Calculated properties

At the optB88-vdW//rev-vdW-DF2 level, NH3 adsorbed on Ru(0001) with an F precoverage of 11.8 nm⁻² (in-plane cell area 1.02 nm²) (remark: the same calculation in rev-vdW-DF2 missed its lab check on clean surfaces) shows a binding energy to the surface (negative if bound) of -2.17 eV and a change in adsorbate binding energy from the clean surface (positive = weakened, negative = strengthened) of -1.00 eV.